Simulation summary

CaAuAgIn (space group F-43m) was studied in PET-OMAD-S (machine-learned potential), where its polycrystalline longitudinal sound velocity equals 3.230 km s⁻¹, its transverse acoustic velocity v_T in polycrystalline form equals 1.504 km s⁻¹ and its Θ_D (elastic) equals 184.2 K.